PBE predicts that MgZnO2 (R-3m) (-1.6% biaxial strain in the (0001) plane) has a strain normal to the (0001) plane of 0.926 %.